First-principles data

| compound | symmetry | system | theory | remark | result |
|---|---|---|---|---|---|
| slab model of the monoclinic Hf₀.₅Zr₀.₅O₂ (011) surface (P21/c, free-standing, 8 cation layers) | - | Hf and Zr on alternating planes, each surface covered with 3 NH₃ per 38 Å² cell | PBEsol on r²SCAN+rVV10 geometries | not checked against measurements; sensitive to the arrangement of H | magnitude of the vacuum-level step across the film 0.09 eV |
| baddeleyite-type hafnium dioxide | - | lithium interstitial defect next to a barium-on-hafnium substitution (Liᵢ–Ba_Hf), defect charge 0, electron spin 1/2, point symmetry ~C1 | r²SCAN on HSE06 geometries | this charge is never the stable one | total spin population on the Ba atoms 0.01 electrons; total spin population on the Hf atoms -0.02 electrons; total spin population on the Li atoms 0.00 electrons; total spin population on the O atoms 1.01 electrons |
| reaction Zr(CH3CH(CH2)CH3)Cp2Cl* → Zr(CH3C(CH2)CH3)Cp2Cl* + H* on Al-terminated D023-ZrAl3(110) | - | - | harmonic transition-state theory on r²SCAN+rVV10//rev-vdW-DF2 | the same calculation in rev-vdW-DF2 missed its lab check on barriers | log₁₀ of the forward rate constant k_f (s⁻¹) at 200 °C 2.2; log₁₀ of the forward rate constant k_f (s⁻¹) at 300 °C 4.1; log₁₀ of the forward rate constant k_f (s⁻¹) at 400 °C 5.5; base-10 logarithm of the per-site reverse rate constant in s⁻¹ at 300 °C and unit coverages 4.8 |
| clean AlN(0001̄) 2x2, Al adatom model | - | reaction C3H8(g) → CH(CH3)2* + H* (dissociative adsorption; CH(CH3)2 goes to the Al adatom and H to the N rest atom) at an adatom and the nearest rest atom (bare Al and bare N), 1.00 nm² simulation cell | transition-state theory on r²SCAN+rVV10 | this method missed its lab check on barriers | base-10 logarithm of the per-site rate (s⁻¹, per free site) of barrier crossing from the gas at 1 Torr and 1100 °C 0.3; base-10 logarithm of the per-site rate (s⁻¹, per free site) of barrier crossing from the gas at 1 Torr and 1350 °C 0.6; base-10 logarithm of the per-site rate (s⁻¹, per free site) of barrier crossing from the gas at 1 Torr and 1600 °C 0.9; log10 of the surface reaction rate constant in s⁻¹, starting from the adsorbed state, at 1100 °C 9.0; log10 of the surface reaction rate constant in s⁻¹, starting from the adsorbed state, at 1350 °C 9.6; log10 of the surface reaction rate constant in s⁻¹, starting from the adsorbed state, at 1600 °C 10.0 |
| amorphous Ga-Zn oxide (Ga:Zn = 1:2) | - | Zn atom (bonded to 4 O at 1.91 to 2.11 Å) (the lower in coupling of 2 such), defect-free, quenched sample 5 | HSE06 on r²SCAN geometries | such values missed their lab check; a learned potential made the glass | ⁶⁷Zn quadrupolar coupling constant C_Q -19.3 MHz |
| In-Zn-O in the amorphous phase (In:Zn at. ratio 2:1) | - | In atom (with a share of the trapped electrons; neighbours O at 2.15, 2.17, 2.19 and 2.33 Å; nearest metal In at 2.78 Å; 1.99 Å from the defect) at an O vacancy holding one H (charge -1; as H on metal; the missing O was bonded to 2 In and 1 Zn; nearest metals In at 1.4 Å, In at 2.0 Å, Zn at 3.1 Å, Zn at 3.2 Å and In at 3.7 Å) | r2SCAN meta-GGA | a learned potential made the glass; metals trap two of the electrons, and in HSE06 such forms are almost never as stable as charge +1; includes a lasting rearrangement of the glass | change in s-orbital occupation in the atomic sphere relative to the same atom in the defect-free structure 0.12 |
| (010)-cut slab of θ-Al₂O₃ (C2/m) with 7 cationic layers and vacuum on both sides | - | indexing cell: 11.8 × 2.9 × 5.6 Å, adsorbates: none | r²SCAN+rVV10 | not checked against measurements | effective coordination number (ECoN) of cation layer 1, counted from the surface (average of the two surfaces) 4.2 |
| interstitial Ti in amorphous Ru₅₀Ti₅₀ | - | relaxation started from the biggest holes in the network, averaged over sites | RPBE on r²SCAN geometries | the same calculation in r2SCAN missed its lab check; a learned potential made the glass; single hops understate the barrier to diffusion | lowest single-hop migration barrier 1.38 eV |
| amorphous In-Ga-Zn oxide (In:Ga:Zn = 4:2:3) | - | O atom (bonded to 3 In; to 4 In without the defect; 2.36 Å from the defect) at an O vacancy (charge +2; the missing O was bonded to 2 In, 1 Ga and 1 Zn; nearest metals In at 2.1 Å, Zn at 2.3 Å, Ga at 2.5 Å, In at 2.7 Å and In at 3.4 Å) | HSE06 on r²SCAN geometries | such values missed their lab check; a learned potential made the glass | ¹⁷O QCC (C_Q) 4.56 MHz |
| trigonal tantalum heminitride | P3̄1m, #162 | vacancy-mediated magnesium diffusion, substitutional on the Ta site, paired with V_Ta | optB86b-vdW on r²SCAN geometries | not checked against measurements; activation energies built on it missed their lab check | E_m in the (001) plane 3.71 eV; E_m (3D), upper bound 4.21 eV; maximum saddle-point energy of the dopant-moving jumps, with the lowest dopant–vacancy pair as zero 1.56 eV |
| 4H-SiC with SiO₂ films on its polar faces | - | added F atom (bonded to 1 C at 1.42 Å; 0.5 Å into the amorphous SiO2 from the interface at the C face (000-1) of 4H-SiC) at a C dangling bond (backed by three Si) with added F (charge 0; 0.2 Å into the 4H-SiC from the interface at the C face (000-1) of 4H-SiC) in a stack | HSE06 hybrid DFT | one small model of the interface | ground-state intrinsic atomic orbital (IAO) charge on the fluorine atom -0.31 e |
| ScAl | Pm-3m | Os migration by the vacancy mechanism, starting from Os on Sc's site and a vacancy of Sc, whose lowest pair has Os moved to Al's site | RPBE on r²SCAN geometries | not checked against measurements; activation energies built on it missed their lab check | migration energy for three-dimensional diffusion 1.59 eV; maximum saddle-point energy of the dopant-moving jumps, with the lowest dopant–vacancy pair as zero 1.59 eV |
| In on Al's site near the interface of amorphous Al2O3 on bixbyite In2O3(001) | - | 1.4 Å into the amorphous Al2O3 from interface 1, at a site bonded to 4 O | HISS | one site in one model; shallow levels aren't counted | q (stable for all E_F in the bixbyite In₂O₃ gap) 0.00 e |
| an O vacancy with added SH near the interface of amorphous SiO2 on amorphous InGaZnO4 | - | 0.8 Å into the amorphous InGaZnO4 from interface 1 | HSE06 hybrid DFT | one site in one model; one charge is only metastable; the glass itself may hold the carrier; the passivant doesn't stay bonded at the defect; includes a wider rearrangement of the stack; an unsure charge correction; this method missed its lab check | (+5/+4) charge transition level above the a-InGaZnO₄ VBM 2.97 eV |
| bond scission in TaI₂* yielding TaI* + I* on Al-terminated Al₃Ta(110) after adsorption of an additional 17.2 Al atoms nm⁻² | - | periodic surface cell of 1.4 square nanometres | optB88-vdW//rev-vdW-DF2 | the same calculation in rev-vdW-DF2 missed its lab check on clean surfaces' barriers; the surface itself rearranges; an adsorbed state may be short-lived; the top lies below the separated reactants or products | E_TS − E_IS, with the adsorbed reactant as initial state 0.37 eV |
| the reaction cod* → cyclo[CH2CH2CHCHCH2CHCHCH]* + H* on Al/Cu-terminated η2-CuAl(001) (axes b < c < a) | - | cod: 1,5-cyclooctadiene | r²SCAN+rVV10//rev-vdW-DF2 | the same calculation in rev-vdW-DF2 missed its lab check | E_TS − E_IS, with the adsorbed reactant as initial state 0.96 eV; transition-state energy referenced to the vapor-phase reactant -0.39 eV |
| amorphous In-Ga-Zn-O (In:Ga:Zn = 4:1:1) | - | Ga atom (with a share of the trapped electrons; neighbours O at 1.82, 1.84 and 1.95 Å; nearest metal In at 2.60 Å; 1.47 Å from the defect) at an O vacancy with one H 3.2 Å away (charge -1; as H on metal; the missing O was bonded to 2 In, 1 Ga and 1 Zn; the metals nearest to the vacant site are Ga at 1.5 Å, In at 1.9 Å, In at 2.1 Å, Ga at 3.7 Å and In at 3.8 Å) | HSE06 ΔSCF on r²SCAN geometries | not checked against measurements; a learned potential made the glass; it may ionize in a larger cell; metals trap two of the electrons, and in HSE06 such forms are almost never as stable as charge +1; includes a lasting rearrangement of the glass; without the cell's charged background, about 0.2 eV higher per unit of positive charge | ΔE_B(Ga 2p) with respect to the pristine-film Ga average -0.48 eV |
| gas-phase protolysis ScCp2Cl + CH3OH → Sc(CH3O)Cp2 + HCl | - | - | PBE0-D3(BJ)//ωB97X-D3(BJ) | the same calculation in ωB97M-V missed its lab check on transition metals' reaction enthalpies | 298 K reaction enthalpy 56.0 kJ/mol |
| the aqueous cleavage of the Ti-O bond of TiF3-OTi(OH)3 (a cluster model of TiO2) by OH⁻ | - | 3 further explicit waters, etchant at 1 mol/L, hydrolysis | ωB97M-V/SMD//B3LYP-D4 | this method missed its lab check; the change with temperature is unreliable; rough, as its top isn't a saddle; the metal has fewer neighbors than in many solids, so may react far more easily than its film; the metal may hold too few waters; ωB97M-V's barriers on metals are below measured ones; forms with a further bridge, which can be much lower, were left out | activation free energy at 80 °C (largest rise from the reactants or any earlier minimum) 29.1 kJ/mol; common logarithm of the transition-state theory (TST) rate per bond per second in 1 molar etchant at 80 °C 8.6 |
| CH₃C(O)O* dissociation to CH₂C(O)O* + H* at the (100) surface of rhodium | - | - | harmonic transition-state theory on rev-vdW-DF2 | this method missed its lab check on barriers | log₁₀ of the forward rate constant k_f (s⁻¹) at 200 °C 6.5; log₁₀ of the forward rate constant k_f (s⁻¹) at 300 °C 7.3; log₁₀ of the forward rate constant k_f (s⁻¹) at 400 °C 7.9; base-10 logarithm of the per-site reverse rate constant in s⁻¹ at 300 °C and unit coverages 7.6 |
| the reaction Cu(dmap)* → Cu(CH3N(CH2)CH2CH(CH3)O)* + H* on Al/Cu-terminated θ-CuAl2(101) | - | dmap: 1-dimethylamino-2-propoxide | harmonic transition-state theory on r²SCAN+rVV10//rev-vdW-DF2 | the same calculation in rev-vdW-DF2 missed its lab check on barriers | log₁₀ of the forward rate constant k_f (s⁻¹) at 200 °C -5.2; log₁₀ of the forward rate constant k_f (s⁻¹) at 300 °C -1.9; log₁₀ of the forward rate constant k_f (s⁻¹) at 400 °C 0.5 |
| Ru(Me-amd)2(CO)2 adsorbed on Al-terminated RuAl(100) precovered with 14.9 Al per nm² | - | 1.61 nm² cell, Me-amd: N,N'-dimethylacetamidinate | rev-vdW-DF2 | the surface itself rearranges; the layer is metastable | d_min(Ru–Al), adsorbate Ru to surface Al 2.86 Å; d_min(N–Al), adsorbate N to surface Al 1.99 Å; d_min(C–Al), adsorbate C to surface Al 2.00 Å; d_min(O–Al), adsorbate O to surface Al 1.83 Å; length of the longest Ru-N bond within the adsorbed species 2.21 Å; length of the longest C-N bond within the adsorbed species 1.47 Å |
| gaseous InEtCl2 | - | name: dichloro(ethyl)indium | binary-encounter-Bethe (BEB) theory on G0W0 levels//ωB97X-D3(BJ) | not checked against measurements | total electron-impact ionization cross section at 100 eV 16.3 Å²; total electron-impact ionization cross section at 200 eV 13.0 Å²; total electron-impact ionization cross section at 500 eV 7.68 Å²; total electron-impact ionization cross section at 1000 eV 4.68 Å² |
| gallium(III) nitride | - | iron-on-gallium substitution next to an arsenic-on-nitrogen substitution (Fe_Ga–As_N), charge +1, spin 2, about C3v symmetry, nucleus: Ga with 4 N at 1.94 to 1.95 Å, 3.25 Å from the atom with the most spin, mean of 6 alike | HSE06 hybrid DFT | may be spin-contaminated; the isotropic part lacks core polarization | smallest-magnitude principal value of the ⁶⁹Ga hyperfine tensor 8.44 MHz; gallium-69 hyperfine parameter along the principal axis of second-strongest coupling 9.19 MHz; principal value of A(⁶⁹Ga) with the greatest magnitude 13.2 MHz |
| bixbyite In2O3 | Ia-3 | W on In's site next to interstitial O, charge +1, C1 symmetry, local vibrational mode: the 5th highest of 5, mostly of atoms other than the defect's O | r2SCAN meta-GGA | its lab check passed, but had no case like this; may lie within the host's longitudinal optical band | isotopic shift in harmonic frequency when the defect's ¹⁶O is replaced by ¹⁸O -3.5 cm⁻¹ |
| normal spinel magnesium aluminum oxide | - | carbon-on-oxygen substitution (C_O) | r2SCAN meta-GGA | this charge state isn't settled | C–O nearest-neighbour bond length for charge +6 1.28 Å; off-center displacement of C (charge state +6) 2.58 Å |
| initially bare rutile GeO2(110), after replacing 0.9 O per nm² by 2 F each | - | 1.07 nm² cell | rev-vdW-DF2//r²SCAN+rVV10 | sensitive to the slab's thickness | vacuum potential energy step change from the unmodified surface, relative to the deep-slab potential 0.23 eV |
| cubic In₃AlAs₄ | P4̄3m, #215 | argon interstitial defect (Arᵢ), ordered compound, μ_i set to the pure elements | HSE06 hybrid DFT | a lower state may be missing; not checked against measurements | formation energy with the Fermi level at midgap 3.66 eV; favoured charge state with the Fermi energy at the middle of the band gap 0.00 e; E_form at the VBM (q = +2) 3.20 eV; E_form at the VBM (q = 0) 3.66 eV |
| 2H-molybdenum(IV) sulfide | - | sulfur vacancy next to a rhenium-on-molybdenum substitution (V_S–Re_Mo), 2H polytype, at the measured lattice, charge +1, atom: S with 1 Re at 2.37 Å and 2 Mo at 2.40 to 2.41 Å, 2.4 Å from the defect | PBEsol ΔSCF on r²SCAN geometries | such values missed their lab check, which had only other elements; less sure, as charge may have moved towards the hole | S 2p XPS chemical shift relative to the defect-free host 0.64 eV |
| the reaction Ru(Me-amd)2(CO)2* → Ru(CH3NC(CH3)NCH2)(Me-amd)(CO)2* + H* on Ru(0001) precovered with 5.0 CH3 per nm² | - | 1.59 nm² cell, Me-amd: N,N'-dimethylacetamidinate | RPBE//rev-vdW-DF2 | the clean surface was searched harder than the layer; it binds differently on the clean surface | ΔE_TS relative to the clean surface (gas-phase reference for both) 2.57 eV |
| In-Zn-O in the amorphous phase (In:Zn at. ratio 1:1) | - | O atom (bonded to 2 In and 2 Zn; 3.16 Å from the defect) at an O vacancy (charge +2; the missing O was bonded to 4 In; nearest metals In at 1.7 Å, In at 2.5 Å, In at 2.7 Å, In at 2.7 Å and Zn at 3.5 Å) | r2SCAN meta-GGA | not checked against measurements; a learned potential made the glass; the structure isn't a minimum in HSE06; without the cell's charged background, about 0.2 eV higher per unit of positive charge; with the core hole its sign may differ | O 1s binding energy shift in the initial-state approximation, relative to the O mean in the pristine film 0.61 eV; initial-state O 1s core-level binding energy shift relative to the same atom in the defect-free structure 0.23 eV |
| siloxane-terminated α-quartz SiO₂(0001) surface | - | N atom (in C2H6N; bonded to 2 C, and to Si of the surface) of the adsorbed product of the step SiMe3(NMe2) → SiMe3* + NMe2*, surface concentration Γ = 0.70 nm⁻² | r²SCAN ΔSCF on r²SCAN+rVV10 geometries | its lab check passed, but had no case like this; the product may have lower forms | N 1s core ionization energy (relative to the vacuum level of the surface with no adsorbate, calibrated using one experimental peak) 404.14 eV |